trigonal BiNb₂K₃O₉ (P-3m1) by MACE-MPA-0 (machine-learned potential) => B0 132 GPa
CsRbHfBr4I2 (Cm) by DFT-PBEsol => B0 10 GPa
tetragonal MgBaSF₂ (P4mm) by PET-MAD-S 1.6 (machine-learned potential) => B0 60 GPa
cubic SnSr₆O₈ (Fm-3m) by DFT-PBEsol => B0 91 GPa
cubic RhAu₃ (Pm-3m) by DFT (LDA) => B0 209 GPa
rhombohedral Hg₆CdS₇ (R3m) by DFT-PBEsol => B0 60 GPa
rhombohedral WRb₃O₃F₃ (R3) by optB88-vdW => B0 38 GPa
ScTiZn (P4/nmm) by DFT-PBEsol => B0 91 GPa